Calculated properties

Within r2SCAN+rVV10 on rescaled rev-vdW-DF2 geometries, outward diffusive transport of fluorine at the stepped (211)-oriented Rh surface (the most weakly bound atom of an adsorbed layer of 5.6 F atoms/nm² (4 per cell), with the others left on the surface, from its most stable site up to 2.15 Å deep to that on the surface) (remark: not checked against measurements; the slab may have a lower magnetic state; metastable, as a structure with a displaced host atom lies lower; the saddle leads to a state with a displaced host atom) is found to have an overall barrier (without zero-point energy) of 0.01 eV.

The reaction O-H* + (O)2Zr(NMe2)2* → (O)3Zr(NMe2)* + HNMe2 (later ligand exchange; following O-H* + Zr(NMe2)4 → O-Zr(NMe2)3* + HNMe2 and then O-H* + O-Zr(NMe2)3* → (O)2Zr(NMe2)2* + HNMe2; the grafted Zr is bonded to four O of the surface) on hydroxylated m-ZrO2(-111), OH_br density = 4.5 nm⁻² (br = bridging) (1.33 nm² cell) was studied in RPBE//r2SCAN+rVV10 (remark: r2SCAN+rVV10 missed its lab check on barriers; may be largely strain; the path ends above the lowest product, and the step's own rise may be far lower), where its overall barrier (largest rise from any state to a later one, desorption included) equals 1.09 eV.

The reaction SiH2Cl* + H* → SiH2* + HCl(g) (elimination from an adsorbed fragment; the group's Cl leaves with the other site's H) at two neighbouring atoms of a step's edge (Si-SiH2Cl and Si-H) on otherwise H-covered Si(001)-2×1 with unrebonded SB steps (4.73 nm² cell) was studied in r2SCAN+rVV10 (remark: not checked against measurements; a lower path may exist; the path ends above the lowest product, and the step's own rise may be far lower; the path's product lies well above the lowest), where its overall barrier (largest rise from any state to a later one, desorption included) equals 3.33 eV.

Within rev-vdW-DF2, outward diffusive transport of oxygen at the stepped (10-15)-oriented Ru surface (the most weakly bound atom of an adsorbed layer of 14.8 O atoms/nm² (15 per cell), with the others left on the surface, from its most stable site up to 2.15 Å deep to that on the surface) (remark: not checked against measurements; the highest saddle may be that of a move along the surface) is found to have an overall barrier (without zero-point energy) of 0.70 eV, a zero-point correction to the barrier of -0.03 eV and a rate prefactor (300 °C) of 7.8e+12 s⁻¹.

Within r2SCAN+rVV10 on rescaled rev-vdW-DF2 geometries, inward diffusion of S at the Si-terminated PtSi(011) surface (axes b < a < c, 1.3 S atoms/nm², from its most stable site on the surface to that up to 2.37 Å deep) (remark: not checked against measurements; the saddle leads to a state with a displaced host atom) is found to have an overall barrier (without zero-point energy) of 4.42 eV.